DFT results

CrIrPt [I4mm] was studied in r2SCAN, where its calculated band gap with spin-orbit coupling equals 0.00 eV.